Simulation summary

Task: estimate the MS1 result for a (010)-cut slab of RuSnSe (about 9 Å thick (on the ordered crystal's own axes), with S for the outermost Se).
Answer: vacuum work function 4.45 eV

Q: What does hybrid DFT (HSE06) give for the (100) surface of CaAg2Zn2 (I4/mmm) (8.2 Å film)?
A: The vacuum work function is 3.75 eV.

Task: estimate the DFT (r2SCAN) result for a (11-20)-oriented Fe₂CoNi₃ surface (P-3m1) (3.7 Å film).
Answer: vacuum work function 4.06 eV

Task: estimate the SOGGA result for a (010) film of SrAu2AgGe (about 9 Å thick ({100} on the underlying tetragonal axes), with Sn for the outermost Ge).
Answer: vacuum work function 3.64 eV

Task: estimate the hybrid DFT (HSE06) result for a (100)-cut slab of SrRhZn (about 9 Å thick (on the ordered crystal's own axes), with Ru for the outermost Rh) (remark: doubtful).
Answer: vacuum work function 2.16 eV

Q: What does BEEF-vdW give for a (101)-oriented V₃Mo₂Rh surface (P4/mmm) (11.5 Å film)?
A: The vacuum work function is 3.85 eV.

Q: What does HSE12s give for a (001) film of Ti2Co (about 10 Å thick ({100} on the underlying cubic axes), with V for the outermost Ti)?
A: The vacuum work function is 4.02 eV.

Task: estimate the HISS result for a two-dimensional crystal of MnSbTe (P3m1) (2 layers) (remark: doubtful: this k-mesh is coarse for a metal).
Answer: vacuum work function 5.37 eV